[TM] rock-salt cadmium sulfide [Fm-3m], under biaxial strain of +3% in the (111) plane, other dimensions fixed: E_strained − E_unstrained = 18.29 meV per atom, average in-plane stress (σxx + σyy)/2 (tensile > 0) = 4.951 GPa
[r2SCAN] yavapaiite-type BaHfP2O8, under uniaxial strain of +0.75% in the [001] direction: E_strained − E_unstrained = 0.242 meV per atom, tension-positive uniaxial stress = 0.701 GPa
[r2SCAN] Cu2HgSiS4 [Pc], shear strain of +4.5% between the [001] and [010] directions: E_strained − E_unstrained = 3.328 meV per atom, shearing stress (τ) = 1.228 GPa
[PBEsol] gamma-silicon nitride, biaxial ε∥ = +3%, (111) plane: E_strained − E_unstrained = 35.42 meV per atom, average in-plane stress (σxx + σyy)/2 (tensile > 0) = 21.48 GPa
[HSE06] TiMoGeC3 [P3m1], under biaxial strain of +1.6% in the (0001) plane, other dimensions fixed: E_strained − E_unstrained = 10.02 meV per atom, average in-plane stress (σxx + σyy)/2 (tensile > 0) = 7.767 GPa
[SCAN+rVV10] Rb2SeCl4IBr [I4mm], biaxial ε∥ = +2.4%, (110) plane: E_strained − E_unstrained = 2.136 meV per atom, average in-plane stress (σxx + σyy)/2 (tensile > 0) = 0.567 GPa
[PBEsol] BaSe2S [P-421m], -2% uniaxial strain along [100]: E_strained − E_unstrained = 1.088 meV per atom, tension-positive uniaxial stress = -0.655 GPa
[r2SCAN+rVV10] silicon carbide [P-6m2], under uniaxial strain of -0.5% in the [11-20] direction: E_strained − E_unstrained = 0.546 meV per atom, tension-positive uniaxial stress = -2.472 GPa
[r2SCAN] KIrS2 [R3m], +3% uniaxial strain along [0001]: E_strained − E_unstrained = 4.833 meV per atom, tension-positive uniaxial stress = 2.533 GPa
[optPBE-vdW] B3 beryllium sulfide, biaxial ε∥ = -0.5%, (111) plane: E_strained − E_unstrained = 0.553 meV per atom, average in-plane stress (σxx + σyy)/2 (tensile > 0) = -1.149 GPa
[PET-MAD-S 1.6 (machine-learned potential)] MgCd2HgSe4 [I-42m], biaxial ε∥ = -1.2%, (001) plane: E_strained − E_unstrained = 1.125 meV per atom, average in-plane stress (σxx + σyy)/2 (tensile > 0) = -0.520 GPa
[r2SCAN] Cd3Hg2SeTe4 [R3m], -2.4% biaxial strain in the (10-10) plane, other dimensions held: E_strained − E_unstrained = 12.25 meV per atom, average in-plane stress (σxx + σyy)/2 (tensile > 0) = -2.523 GPa
[MACE-MPA-0 (machine-learned potential)] BaGaAlSe4 [P4/nbm], biaxial ε∥ = -0.75%, (001) plane: E_strained − E_unstrained = 0.571 meV per atom, average in-plane stress (σxx + σyy)/2 (tensile > 0) = -0.414 GPa
[MACE-MPA-0 (machine-learned potential)] RbKLi2Se2 [P4mm], biaxial ε∥ = -1.5%, (110) plane: E_strained − E_unstrained = 1.846 meV per atom, average in-plane stress (σxx + σyy)/2 (tensile > 0) = -0.790 GPa
[LDA] α-PbO2-type tin dioxide, biaxial ε∥ = +2.4%, (001) plane: E_strained − E_unstrained = 12.80 meV per atom, average in-plane stress (σxx + σyy)/2 (tensile > 0) = 7.148 GPa
[AM05] Y3Sc2InN6 [C2/m], under uniaxial strain of +3.6% in the [010] direction: E_strained − E_unstrained = 12.90 meV per atom, tension-positive uniaxial stress = 8.411 GPa
[PBEsol] hexagonal zinc telluride [P63mc], under uniaxial strain of +0.75% in the [11-20] direction: E_strained − E_unstrained = 0.283 meV per atom, tension-positive uniaxial stress = 0.482 GPa
[rVV10] boron nitride [P-6m2], under uniaxial strain of -1.5% in the [1-100] direction: E_strained − E_unstrained = 5.359 meV per atom, tension-positive uniaxial stress = -12.67 GPa
[r2SCAN] PbSnSSe [P2/m], under uniaxial strain of -1% in the [100] direction: E_strained − E_unstrained = 0.404 meV per atom, tension-positive uniaxial stress = -0.495 GPa
[SevenNet-0 (machine-learned potential)] CeScSi [I4/mmm], biaxial ε∥ = -1%, (001) plane: E_strained − E_unstrained = 1.577 meV per atom, average in-plane stress (σxx + σyy)/2 (tensile > 0) = -1.072 GPa
[PET-OMat-S (machine-learned potential)] Ag2PbO2 [C2/c], +2.4% biaxial strain in the (010) plane: E_strained − E_unstrained = 4.877 meV per atom, average in-plane stress (σxx + σyy)/2 (tensile > 0) = 1.772 GPa
[r2SCAN] Ga3BP4 [R3m], +2% strain along the [0001] axis, no transverse cell relaxation: E_strained − E_unstrained = 5.047 meV per atom, tension-positive uniaxial stress = 4.395 GPa
[MACE-MPA-0 (machine-learned potential)] MgZn5S3Se3 [P3m1], +2.4% biaxial strain in the (0001) plane: E_strained − E_unstrained = 9.222 meV per atom, average in-plane stress (σxx + σyy)/2 (tensile > 0) = 2.635 GPa
[PBEsol] AlB2N2P [I-4m2], under uniaxial strain of +3% in the [001] direction: E_strained − E_unstrained = 8.520 meV per atom, tension-positive uniaxial stress = 10.04 GPa
[LDA] MgSnO3 [P21/m], -2.4% uniaxial strain along [010]: E_strained − E_unstrained = 5.490 meV per atom, tension-positive uniaxial stress = -5.594 GPa
[PBEsol+D3] ZnInAsSe [R3m], +1% biaxial strain in the (0001) plane: E_strained − E_unstrained = 1.863 meV per atom, average in-plane stress (σxx + σyy)/2 (tensile > 0) = 1.140 GPa
[r2SCAN] BaPb3S4 [Cmmm], under uniaxial strain of -1.6% in the [010] direction: E_strained − E_unstrained = 2.964 meV per atom, tension-positive uniaxial stress = -2.168 GPa
[PET-OMAD-S (machine-learned potential)] rock-salt lead selenide, -3.6% strain along the [111] axis, no transverse cell relaxation: E_strained − E_unstrained = 7.182 meV per atom, tension-positive uniaxial stress = -2.274 GPa
[LDA] cristobalite-type boron arsenate, biaxial ε∥ = +2.4%, (110) plane: E_strained − E_unstrained = 4.767 meV per atom, average in-plane stress (σxx + σyy)/2 (tensile > 0) = 2.930 GPa
[MS0] magnesium orthosilicate [Cmc21], biaxial ε∥ = +2.4%, (001) plane: E_strained − E_unstrained = 10.09 meV per atom, average in-plane stress (σxx + σyy)/2 (tensile > 0) = 7.581 GPa
[PET-OMat-S (machine-learned potential)] Ba2LaTaO6 [R-3], biaxial ε∥ = -2%, (0001) plane: E_strained − E_unstrained = 8.183 meV per atom, average in-plane stress (σxx + σyy)/2 (tensile > 0) = -3.809 GPa
[PBEsol] K2Ba2BiSb [P-4m2], -1.5% biaxial strain in the (100) plane: E_strained − E_unstrained = 2.215 meV per atom, average in-plane stress (σxx + σyy)/2 (tensile > 0) = -0.521 GPa